Computed values

- ZrTiV$_{2}$Si$_{4}$ (Pmmm, #47): PBEsol enthalpy of formation -0.45 eV atom⁻¹
- tetrataenite (NiFe): PET-OMat-S (machine-learned potential) enthalpy of formation -0.06 eV atom⁻¹
- AuInSn$_{3}$ (Cc, #9): PBE enthalpy of formation -0.08 eV atom⁻¹
- Sr$_{2}$Zr$_{2}$Ir$_{4}$Ga (C2/m, #12): PET-MAD-S 1.6 (machine-learned potential) (remark: doubtful: it relaxed to a cell whose proportions differ from the given one's by over 8%) enthalpy of formation -0.57 eV atom⁻¹
- Cd2ZrSnO6 (P4/mmm): LDA (remark: doubtful: it includes the strain energy of another functional's geometry) enthalpy of formation -2.01 eV atom⁻¹
- HfLiGe (I4/mmm, #139): PET-MAD-S 1.6 (machine-learned potential) enthalpy of formation -0.60 eV atom⁻¹
- B20 MnSi: LDA (remark: doubtful: it includes the strain energy of another functional's geometry) enthalpy of formation -0.47 eV atom⁻¹ [lab value: formation enthalpy = -60.2 kJ/mol]
- Ti3Ge2Si (P63/mmc): PET-OMAD-S (machine-learned potential) enthalpy of formation -0.49 eV atom⁻¹
- Mg$_{2}$Bi (P-6m2, #187): LDA enthalpy of formation -0.03 eV atom⁻¹
- Sr$_{2}$OS (R-3m, #166): WC enthalpy of formation -2.64 eV atom⁻¹
- BaCoSb (Pnma): PBE enthalpy of formation -0.45 eV atom⁻¹
- Sn2Ge3Si3 (Cm): PBEsol enthalpy of formation 0.07 eV atom⁻¹
- PtNi$_{3}$Cu$_{2}$Al$_{4}$ (P3m1, #156): AM05 enthalpy of formation -0.42 eV atom⁻¹
- NbMoSe3S (P3m1): PET-OMat-S (machine-learned potential) (remark: doubtful: it includes the strain energy of another functional's geometry) enthalpy of formation -0.76 eV atom⁻¹
- LiInCl$_{4}$ (R-3m, #166): PBE+D3(BJ) enthalpy of formation -1.25 eV atom⁻¹
- Li$_{4}$NbO$_{4}$ (I4/m, #87): LDA (remark: doubtful: it includes the strain energy of another functional's geometry) enthalpy of formation -2.40 eV atom⁻¹
- Hg$_{4}$Se$_{3}$Te (Cm, #8): PBE (remark: doubtful: it includes the strain energy of another functional's geometry) enthalpy of formation -0.18 eV atom⁻¹
- Pb$_{2}$ZrTiO$_{6}$ (P4mm, #99): revPBE (remark: doubtful: it includes the strain energy of another functional's geometry) enthalpy of formation -2.23 eV atom⁻¹
- In$_{2}$Al$_{2}$NSb$_{3}$ (R3m, #160): PBE enthalpy of formation 0.09 eV atom⁻¹
- W$_{2}$MoO$_{9}$ (Cmmm, #65): PBEsol (remark: doubtful: it includes the strain energy of another functional's geometry) enthalpy of formation -2.06 eV atom⁻¹
- InMnO$_{3}$ (P6$_{3}$/mmc, #194), moments aligned ferromagnetically: PBEsol enthalpy of formation -1.65 eV atom⁻¹
- Ta$_{2}$WMoSe$_{8}$ (P3m1, #156): LDA (remark: doubtful: it includes the strain energy of another functional's geometry) enthalpy of formation -0.73 eV atom⁻¹
- NbSbO$_{5}$ (Cc, #9): PBE enthalpy of formation -1.93 eV atom⁻¹
- HfTi2O6 (C2): revPBE enthalpy of formation -3.06 eV atom⁻¹